{"compound": "Ni3Cu13", "space_group": "Amm2, orthorhombic", "method": "r2SCAN", "orbital-resolved DOS at EF for Ni 3d (eV⁻¹ per Ni atom)": 1.00, "orbital-resolved DOS at EF for Cu 3d (eV⁻¹ per Cu atom)": 0.11}
{"compound": "Nb3Cr2Ru", "space_group": "P4/mmm, tetragonal", "method": "r2SCAN", "orbital-resolved DOS at EF for Nb 4d (eV⁻¹ per Nb atom)": 0.29, "orbital-resolved DOS at EF for Cr 3d (eV⁻¹ per Cr atom)": 0.59, "orbital-resolved DOS at EF for Ru 4d (eV⁻¹ per Ru atom)": 0.30}
{"compound": "FeSi-type cobalt monosilicide", "method": "r2SCAN", "orbital-resolved DOS at EF for Co 3d (eV⁻¹ per Co atom)": 0.24, "orbital-resolved DOS at EF for Si 3p (eV⁻¹ per Si atom)": 0.034}
{"compound": "Y2Ni2Sn", "space_group": "P4/mbm, tetragonal", "method": "r2SCAN", "orbital-resolved DOS at EF for Y 4d (eV⁻¹ per Y atom)": 0.53, "orbital-resolved DOS at EF for Ni 3d (eV⁻¹ per Ni atom)": 0.36, "orbital-resolved DOS at EF for Sn 5s (eV⁻¹ per Sn atom)": 0.028, "orbital-resolved DOS at EF for Sn 5p (eV⁻¹ per Sn atom)": 0.36}
{"compound": "Y3Ag4Ge4", "space_group": "Immm, orthorhombic", "method": "r2SCAN", "orbital-resolved DOS at EF for Y 4d (eV⁻¹ per Y atom)": 0.38, "orbital-resolved DOS at EF for Ag 4d (eV⁻¹ per Ag atom)": 0.054, "orbital-resolved DOS at EF for Ge 4s (eV⁻¹ per Ge atom)": 0.015, "orbital-resolved DOS at EF for Ge 4p (eV⁻¹ per Ge atom)": 0.19}
{"compound": "CaBiMn2O6", "space_group": "Pmn21, orthorhombic", "method": "r2SCAN+U", "orbital-resolved DOS at EF for Ca 3d (eV⁻¹ per Ca atom)": 0.009, "orbital-resolved DOS at EF for Bi 6s (eV⁻¹ per Bi atom)": 0.026, "orbital-resolved DOS at EF for Bi 6p (eV⁻¹ per Bi atom)": 0.011, "orbital-resolved DOS at EF for Mn 3d (eV⁻¹ per Mn atom)": 0.39, "orbital-resolved DOS at EF for O 2p (eV⁻¹ per O atom)": 0.11}
{"compound": "BaYAg10", "space_group": "Pmmm, orthorhombic", "method": "r2SCAN", "orbital-resolved DOS at EF for Ba 5d (eV⁻¹ per Ba atom)": 0.80, "orbital-resolved DOS at EF for Y 4d (eV⁻¹ per Y atom)": 1.48, "orbital-resolved DOS at EF for Ag 4d (eV⁻¹ per Ag atom)": 0.059}
{"compound": "BaNiZrS3", "space_group": "Cmcm", "method": "r2SCAN", "orbital-resolved DOS at EF for Ba 5d (eV⁻¹ per Ba atom)": 0.052, "orbital-resolved DOS at EF for Ni 3d (eV⁻¹ per Ni atom)": 0.31, "orbital-resolved DOS at EF for Zr 4d (eV⁻¹ per Zr atom)": 0.22, "orbital-resolved DOS at EF for S 3p (eV⁻¹ per S atom)": 0.047}
{"compound": "Li3MnN2", "space_group": "Cmcm, orthorhombic", "method": "r2SCAN", "orbital-resolved DOS at EF for Mn 3d (eV⁻¹ per Mn atom)": 0.83, "orbital-resolved DOS at EF for N 2p (eV⁻¹ per N atom)": 0.19}
{"compound": "Na3CmF8", "space_group": "I4/mmm, tetragonal", "method": "r2SCAN", "Cm 6d PDOS at EF (states/eV/Cm atom)": 0.002, "Cm 5f PDOS at EF (states/eV/Cm atom)": 2.02, "orbital-resolved DOS at EF for F 2p (eV⁻¹ per F atom)": 0.38}
{"compound": "Rh2IrInB", "space_group": "P4/mmm, tetragonal", "method": "r2SCAN", "orbital-resolved DOS at EF for Rh 4d (eV⁻¹ per Rh atom)": 1.03, "orbital-resolved DOS at EF for Ir 5d (eV⁻¹ per Ir atom)": 0.87, "orbital-resolved DOS at EF for In 5s (eV⁻¹ per In atom)": 0.013, "orbital-resolved DOS at EF for In 5p (eV⁻¹ per In atom)": 0.018, "orbital-resolved DOS at EF for B 2p (eV⁻¹ per B atom)": 0.019}
{"compound": "BaSr2InN", "space_group": "P4/mmm, tetragonal", "method": "r2SCAN+rVV10", "orbital-resolved DOS at EF for Ba 5d (eV⁻¹ per Ba atom)": 0.32, "orbital-resolved DOS at EF for Sr 4d (eV⁻¹ per Sr atom)": 0.26, "orbital-resolved DOS at EF for In 5s (eV⁻¹ per In atom)": 0.015, "orbital-resolved DOS at EF for In 5p (eV⁻¹ per In atom)": 0.92, "orbital-resolved DOS at EF for N 2p (eV⁻¹ per N atom)": 0.35}
{"compound": "Mn3CoRu2As3", "space_group": "Amm2, orthorhombic", "method": "r2SCAN", "orbital-resolved DOS at EF for Mn 3d (eV⁻¹ per Mn atom)": 0.36, "orbital-resolved DOS at EF for Co 3d (eV⁻¹ per Co atom)": 0.66, "orbital-resolved DOS at EF for Ru 4d (eV⁻¹ per Ru atom)": 0.50, "orbital-resolved DOS at EF for As 4s (eV⁻¹ per As atom)": 0.021, "orbital-resolved DOS at EF for As 4p (eV⁻¹ per As atom)": 0.14}
{"compound": "CaEu3V4O12", "space_group": "Pm", "method": "r2SCAN+U", "orbital-resolved DOS at EF for Ca 3d (eV⁻¹ per Ca atom)": 0.011, "orbital-resolved DOS at EF for Eu 5d (eV⁻¹ per Eu atom)": 0.026, "orbital-resolved DOS at EF for Eu 4f (eV⁻¹ per Eu atom)": 3.46, "orbital-resolved DOS at EF for V 3d (eV⁻¹ per V atom)": 0.32, "orbital-resolved DOS at EF for O 2p (eV⁻¹ per O atom)": 0.075}
{"compound": "La3RhAg", "space_group": "Cmcm, orthorhombic", "method": "r2SCAN", "orbital-resolved DOS at EF for La 5d (eV⁻¹ per La atom)": 1.33, "orbital-resolved DOS at EF for La 4f (eV⁻¹ per La atom)": 0.12, "orbital-resolved DOS at EF for Rh 4d (eV⁻¹ per Rh atom)": 0.22, "orbital-resolved DOS at EF for Ag 4d (eV⁻¹ per Ag atom)": 0.076}
{"compound": "YbP5", "space_group": "P21/m, monoclinic", "method": "r2SCAN", "orbital-resolved DOS at EF for Yb 5d (eV⁻¹ per Yb atom)": 0.18, "orbital-resolved DOS at EF for Yb 4f (eV⁻¹ per Yb atom)": 2.89, "orbital-resolved DOS at EF for P 3p (eV⁻¹ per P atom)": 0.22}
{"compound": "NbPtSi", "space_group": "Pnma", "method": "r2SCAN", "orbital-resolved DOS at EF for Nb 4d (eV⁻¹ per Nb atom)": 0.90, "orbital-resolved DOS at EF for Pt 5d (eV⁻¹ per Pt atom)": 0.34, "orbital-resolved DOS at EF for Si 3p (eV⁻¹ per Si atom)": 0.16}
{"compound": "Ca2Mg12Al7", "space_group": "P-3, trigonal", "method": "r2SCAN", "orbital-resolved DOS at EF for Ca 3d (eV⁻¹ per Ca atom)": 0.41, "orbital-resolved DOS at EF for Al 3p (eV⁻¹ per Al atom)": 0.49}
{"compound": "MnTiNbSe4", "space_group": "P1, triclinic", "method": "r2SCAN", "orbital-resolved DOS at EF for Mn 3d (eV⁻¹ per Mn atom)": 0.041, "orbital-resolved DOS at EF for Ti 3d (eV⁻¹ per Ti atom)": 0.35, "orbital-resolved DOS at EF for Nb 4d (eV⁻¹ per Nb atom)": 0.36, "orbital-resolved DOS at EF for Se 4p (eV⁻¹ per Se atom)": 0.036}
{"compound": "Ag2ZnAlSe4", "space_group": "I-4", "method": "r2SCAN+rVV10", "orbital-resolved DOS at EF for Ag 4d (eV⁻¹ per Ag atom)": 0.63, "orbital-resolved DOS at EF for Zn 3d (eV⁻¹ per Zn atom)": 0.055, "orbital-resolved DOS at EF for Al 3p (eV⁻¹ per Al atom)": 0.051, "orbital-resolved DOS at EF for Se 4p (eV⁻¹ per Se atom)": 1.13}
{"compound": "β-TiFeH", "space_group": "Pmma, orthorhombic", "method": "r2SCAN", "orbital-resolved DOS at EF for Ti 3d (eV⁻¹ per Ti atom)": 0.53, "orbital-resolved DOS at EF for Fe 3d (eV⁻¹ per Fe atom)": 0.48, "orbital-resolved DOS at EF for H 1s (eV⁻¹ per H atom)": 0.021}
{"compound": "La3Ga8Al3", "space_group": "Immm, orthorhombic", "method": "r2SCAN", "orbital-resolved DOS at EF for La 5d (eV⁻¹ per La atom)": 0.33, "orbital-resolved DOS at EF for La 4f (eV⁻¹ per La atom)": 0.10, "orbital-resolved DOS at EF for Ga 4s (eV⁻¹ per Ga atom)": 0.051, "orbital-resolved DOS at EF for Ga 4p (eV⁻¹ per Ga atom)": 0.16, "orbital-resolved DOS at EF for Al 3p (eV⁻¹ per Al atom)": 0.14}
{"compound": "ZrTiPdAg", "space_group": "P4mm, tetragonal", "method": "r2SCAN", "orbital-resolved DOS at EF for Zr 4d (eV⁻¹ per Zr atom)": 0.39, "orbital-resolved DOS at EF for Ti 3d (eV⁻¹ per Ti atom)": 0.72, "orbital-resolved DOS at EF for Pd 4d (eV⁻¹ per Pd atom)": 0.085, "orbital-resolved DOS at EF for Ag 4d (eV⁻¹ per Ag atom)": 0.028}
{"compound": "Mg2Pd3In", "space_group": "P-3m1, trigonal", "method": "r2SCAN", "orbital-resolved DOS at EF for Pd 4d (eV⁻¹ per Pd atom)": 0.21, "orbital-resolved DOS at EF for In 5s (eV⁻¹ per In atom)": 0.082, "orbital-resolved DOS at EF for In 5p (eV⁻¹ per In atom)": 0.57}